Simulation summary

DFT (r2SCAN) gives BaLu2Se4 (space group Fd-3m) a minimum optical phonon frequency ω_min at the Γ point (imaginary modes negative) of 45.07 cm-1, a direction-averaged optical dielectric constant of 5.227, a directionally averaged long-wavelength refractive index of 2.286 and a birefringence Δn (n_e − n_o) of 0.000.
PET-OMat-S (machine-learned potential) gives Bi2Te3 (dibismuth tritelluride) (space group I4_1md) a minimum optical phonon frequency ω_min at the Γ point (imaginary modes negative) of -28.73 cm-1.
EAM (force field) predicts that CoNi2Pd (space group R3m) (+1.2% biaxial strain in the (0001) plane) has a minimum optical phonon frequency ω_min at the Γ point (imaginary modes negative) of 71.19 cm-1.
rVV10 gives YBr3 (yttrium tribromide) (space group C2/m) a minimum optical phonon frequency ω_min at the Γ point (imaginary modes negative) of 42.04 cm-1.
DFT (PBEsol) predicts that MgZnSi (space group F-43m) (on the lattice of MgZnGa) has a minimum optical phonon frequency ω_min at the Γ point (imaginary modes negative) of 216.1 cm-1, a total EPC strength λ of 0.292 and a conduction-electron mean free path at 300 K of 13.08 nm.
hybrid DFT (HSE06) gives AlHf4Ni (space group I422) a minimum optical phonon frequency ω_min at the Γ point (imaginary modes negative) of 22.58 cm-1.
MACE-MPA-0 (machine-learned potential) gives CaPtPb2O6 (space group Cmmm) (+1.5% uniaxial strain along [100]) a minimum optical phonon frequency ω_min at the Γ point (imaginary modes negative) of 65.26 cm-1.
HISS predicts that MgRuSn (space group Pmmm) (on the lattice of MgRuGa) has a minimum optical phonon frequency ω_min at the Γ point (imaginary modes negative) of 129.3 cm-1.
MACE-MPA-0 (machine-learned potential) predicts that CSnYZr (space group P6_3mc) has a minimum optical phonon frequency ω_min at the Γ point (imaginary modes negative) of 41.81 cm-1.
DFT (r2SCAN) gives AgCo4Ta (space group F-43m) (remark: doubtful) a minimum optical phonon frequency ω_min at the Γ point (imaginary modes negative) of -76.41 cm-1.
hybrid DFT (HSE06) gives TaIrRhZn (space group I-4m2) (+0.75% uniaxial strain along [001]) a minimum optical phonon frequency ω_min at the Γ point (imaginary modes negative) of 133.0 cm-1.
MACE-MPA-0 (machine-learned potential) gives CrCu5 (space group P4/mmm) (on the lattice of CrNi5) a minimum optical phonon frequency ω_min at the Γ point (imaginary modes negative) of 101.8 cm-1.
DFT (r2SCAN) predicts that BaMg2S2Se (space group Immm) (+3% uniaxial strain along [001], other dimensions held) has a minimum optical phonon frequency ω_min at the Γ point (imaginary modes negative) of 49.41 cm-1, a direction-averaged optical dielectric constant of 4.795 and a directionally averaged long-wavelength refractive index of 2.190.
hybrid DFT (HSE06) gives γ′-Co3Ta (+1.5% biaxial strain in the (001) plane) a minimum optical phonon frequency ω_min at the Γ point (imaginary modes negative) of 170.1 cm-1.
SevenNet-l3i5 (machine-learned potential) predicts that Ag2Pt3 (space group P-3m1) has a minimum optical phonon frequency ω_min at the Γ point (imaginary modes negative) of 28.08 cm-1.
DFT (PBEsol) predicts that PbSi5 (space group C2/m) (+2.4% biaxial strain in the (001) plane, other dimensions held) has a minimum optical phonon frequency ω_min at the Γ point (imaginary modes negative) of 38.07 cm-1.
PET-MAD-S 1.6 (machine-learned potential) gives Sc2Ti4C3 (space group C2/m) a minimum optical phonon frequency ω_min at the Γ point (imaginary modes negative) of 169.0 cm-1.
DFT (PBEsol) gives KLaO6Ti2 (space group C2/m) a minimum optical phonon frequency ω_min at the Γ point (imaginary modes negative) of 37.81 cm-1, a direction-averaged optical dielectric constant of 3.759 and a directionally averaged long-wavelength refractive index of 1.939.
DFT (PBEsol) predicts that Fe3Ge (space group Fm-3m) (+2.4% uniaxial strain along [111], other dimensions held) has a minimum optical phonon frequency ω_min at the Γ point (imaginary modes negative) of 199.7 cm-1.
DFT (PBEsol) predicts that Mg4Al (space group Immm) has a minimum optical phonon frequency ω_min at the Γ point (imaginary modes negative) of 95.40 cm-1.
DFT (r2SCAN) gives PtAgCu3 (space group R3m) (on the lattice of NiAgCu3) a minimum optical phonon frequency ω_min at the Γ point (imaginary modes negative) of 54.98 cm-1.
DFT (LDA) predicts that BiCuSn (space group F-43m) has a minimum optical phonon frequency ω_min at the Γ point (imaginary modes negative) of 91.70 cm-1.
DFT (PBEsol) predicts that Sn2YZn (space group P4/nmm) (-1% biaxial strain in the (001) plane) has a minimum optical phonon frequency ω_min at the Γ point (imaginary modes negative) of 58.43 cm-1.
N12 gives AgAlS4Si (space group I-4) (+0.5% biaxial strain in the (001) plane) a minimum optical phonon frequency ω_min at the Γ point (imaginary modes negative) of 67.41 cm-1, a direction-averaged optical dielectric constant of 4.994, a directionally averaged long-wavelength refractive index of 2.235 and a birefringence Δn (n_e − n_o) of -0.015.
GFN1-xTB (tight binding) predicts that AlAs3Ga3N (space group Pm) (+1% biaxial strain in the (001) plane) has a minimum optical phonon frequency ω_min at the Γ point (imaginary modes negative) of 42.20 cm-1.
PET-OMAD-S+D3(BJ) (machine-learned potential) predicts that BeSe (space group P4/nmm) has a minimum optical phonon frequency ω_min at the Γ point (imaginary modes negative) of 136.2 cm-1.
DFT (r2SCAN) predicts that B2InP3 (space group P3m1) has a minimum optical phonon frequency ω_min at the Γ point (imaginary modes negative) of 45.28 cm-1.
PET-MAD-S 1.6 (machine-learned potential) predicts that PZn2Zr6 (space group P-62m) has a minimum optical phonon frequency ω_min at the Γ point (imaginary modes negative) of 75.43 cm-1.
DFT (r2SCAN) predicts that D019 Fe3Ga (+1.6% biaxial strain in the (10-10) plane, other dimensions held) has a minimum optical phonon frequency ω_min at the Γ point (imaginary modes negative) of 44.85 cm-1.
DFT (r2SCAN) predicts that Ga2In3P3Sb2 (space group R3m) has a minimum optical phonon frequency ω_min at the Γ point (imaginary modes negative) of 26.96 cm-1.
MACE-MPA-0+D3(BJ) (machine-learned potential) predicts that AlAsGeSe (space group P3m1) (on the lattice of AlAsSiSe) has a minimum optical phonon frequency ω_min at the Γ point (imaginary modes negative) of 48.80 cm-1.
PET-OMAD-S (machine-learned potential) gives ordered ZnS0.75Te0.25 (space group R3m) (-4.5% uniaxial strain along [0001]) a minimum optical phonon frequency ω_min at the Γ point (imaginary modes negative) of 34.38 cm-1.